Calculated properties

| crystal | system | method | remark | result |
|---|---|---|---|---|
| freestanding anatase-phase (I41/amd) TiO2 nanosheet with (101) faces and 6 cation layers | 2×1 cell, bare, doped with 2 La for Ti and 1 O vacancy per 39 Å² cell, dopants in the middle layers | LDA on r2SCAN+rVV10 geometries | not checked against measurements | solution energy (taking up hexagonal La2O3 and giving off rutile TiO2) 0.762 eV per La; magnitude of the doping-induced change in the vacuum-level step 0.49 eV |
| a free-standing (-111) film of 6 cation layers cut from monoclinic (P21/c) HfO2 | with 2 H2O taken up on each face, doped with 1 La for Hf and 1 interstitial H per 44 Å² cell, dopants in the middle layers | PBEsol on r2SCAN+rVV10 geometries | not checked against measurements | E_sol (from H2O and hexagonal La2O3, releasing m-HfO2) 0.901 eV per La |
| slab model of the monoclinic ZrO2 (001) surface (P21/c, free-standing, 6 cation layers) | 2×1 cell, bare, doped with 1 La for Zr and 1 F for O per 54 Å² cell, dopants in the middle layers | one-shot HSE06 on r2SCAN+rVV10 orbitals and geometries | not checked against measurements | E_sol, La from hexagonal La2O3 and HF, monoclinic ZrO2 and H2O given off -0.594 eV per La |